With PBEsol+DMFT, we obtain for AgSnMnTe3 [P21/m] a max. long-lived d moment (PM state) of 3.748 μB and a highest instantaneous on-site magnetic moment of the d electrons of 3.869 μB.
Calculations on trigonal Ru2Co3Ni5 [#156] with PBEsol+DMFT yield a max. long-lived d moment (PM state) of 1.040 μB and a highest instantaneous on-site magnetic moment of the d electrons of 1.695 μB.